Simulation summary

Compound & Symmetry & Method & Result \\
\hline
double perovskite Nd2MgIrO6 & - & r²SCAN & B_0 173 GPa \\
BiGaO2(CO3) & Pnma, No. 62 & r²SCAN+rVV10 & crystal density 5.92 g/cm3; energy relative to competing phases 119 meV atom⁻¹; E_coh per atom 5.01 eV/atom \\
Mg4Se3S & R3m, No. 160 & r²SCAN+rVV10 & net spin moment 0.00 Bohr magnetons per atom \\
CuHfSnO5 & Cmc21, No. 36 & r²SCAN+rVV10 & largest site-resolved magnetic moment 0.65 μ_B; saturation magnetization 0.00 T; energetic preference for ferromagnetism over the lowest-lying alternative ordering -13 meV per magnetic atom \\
zinc titanium nitride (ZnTiN2) & P3m1, No. 156 & r²SCAN & crystal density 5.54 g/cm3; E_coh per atom 4.95 eV/atom \\
AgAs3 & I-42d, No. 122 & r²SCAN+rVV10 & calculated electronic band gap 0.00 eV \\
Ba3GaTiN4 & C2, No. 5 & r²SCAN & calculated electronic band gap 1.39 eV \\
Co2Be & I4/mmm, No. 139 & r²SCAN & crystal density 7.48 g/cm3; energy relative to competing phases 12 meV atom⁻¹; E_coh per atom 4.52 eV/atom; N(E_F) 0.49 per eV per atom \\
Sr3YRuO6 & R-3c, No. 167 & r²SCAN & mean atomic volume 14.3 Å³/atom \\
Pt2O2(SeO3) & P21/m, No. 11 & r²SCAN+rVV10 & formation energy from the elements -0.58 eV/atom \\
K2HgSnTe4(110) surface & I-42m, No. 121 & r²SCAN+rVV10 & surface energy 0.32 J m⁻² \\
Ti4Mo2Mn7 & R-3m, No. 166 & GGA-PBEsol & net spin moment 0.00 Bohr magnetons per atom \\